{"compound": "HfScCo", "space_group": "Ima2", "method": "r²SCAN+SOC", "remark": "doubtful", "mixing energy relative to Sc2Co and Hf2Co in the I4/mcm structure [meV per atom]": 30.04}